Computed values

- Ca2Ge3O8 (C2/m, No. 12): rigid-ion Morse (force field) bulk elastic modulus 149 GPa